Calculated properties

Task: estimate the DFT (r2SCAN) result for a (0001)-oriented surface of rhombohedral Hf₁₁N₁₂ (space group R-3m, rhombohedral) (remark: on (0001), O next to Hf, H to N).
Answer: energy of dissociatively adsorbed H₂O with adjacent fragments, using the r²SCAN functional -1.67 eV

Q: What does DFT (r2SCAN) give for the (001) surface of TaNi4Bi (space group P4/nmm) (remark: on (001), O nearest to Bi, H to Ni and Ta)?
A: The energy of dissociatively adsorbed H₂O with adjacent fragments, using the r²SCAN functional is 0.81 eV.

Task: estimate the DFT (r2SCAN) result for the (310) surface of Nb4MoC5 (space group I4/m) (remark: on (310), O next to Nb, H to C).
Answer: energy of dissociatively adsorbed H₂O with adjacent fragments, using the r²SCAN functional -0.86 eV

Task: estimate the DFT (r2SCAN) result for a (001)-oriented surface of monoclinic Ta₃Be₂B₄ (space group C2/m, monoclinic) (remark: on the Be side of (001), next to Be and Ta).
Answer: energy of dissociatively adsorbed H₂O with adjacent fragments, using the r²SCAN functional -2.71 eV

Task: estimate the DFT (r2SCAN) result for a (111)-oriented surface of orthorhombic VBr₃ (space group Fddd, orthorhombic) (remark: on (111), O next to V, H to Br).
Answer: energy of dissociatively adsorbed H₂O with adjacent fragments, using the r²SCAN functional -0.01 eV

Task: estimate the DFT (r2SCAN) result for a (10-11)-oriented surface of rhombohedral Ni₅Pt₃ (space group R-3m, rhombohedral) (remark: on the Ni3Pt side of (10−11), next to Ni and Pt).
Answer: energy of dissociatively adsorbed H₂O with adjacent fragments, using the r²SCAN functional -0.66 eV

Task: estimate the DFT (r2SCAN) result for the (113) surface of LiPt8Cu15 (space group Fmmm) (remark: on the LiPt4Cu7 side of (113), O next to Cu, Li and Pt, H to Cu and Pt).
Answer: energy of dissociatively adsorbed H₂O with adjacent fragments, using the r²SCAN functional -0.95 eV

Task: estimate the DFT (r2SCAN) result for the (301) surface of Co2Ni2Pt5 (space group P4/mmm) (remark: on (301), next to Ni and Pt).
Answer: energy of dissociatively adsorbed H₂O with adjacent fragments, using the r²SCAN functional -0.68 eV

Q: What does DFT (r2SCAN) give for a (001)-oriented surface of orthorhombic CrPt₄Ga₂ (space group Pnma, orthorhombic) (remark: on (001), O next to Ga and Pt, H to Pt)?
A: The energy of dissociatively adsorbed H₂O with adjacent fragments, using the r²SCAN functional is -0.25 eV.

Q: What does DFT (r2SCAN) give for a (101)-oriented surface of orthorhombic MgNi₂Pt₉Zn₄ (space group Pmmm, orthorhombic) (remark: on the MgNiPt5Zn side of (101), O next to Mg and Pt, H to Pt)?
A: The energy of dissociatively adsorbed H₂O with adjacent fragments, using the r²SCAN functional is -0.78 eV.

Task: estimate the DFT (r2SCAN) result for a (201)-oriented surface of tetragonal FeAl₂B₂ (space group P4/mbm, tetragonal) (remark: on (201), O next to Al and Fe, H to B).
Answer: energy of dissociatively adsorbed H₂O with adjacent fragments, using the r²SCAN functional -1.68 eV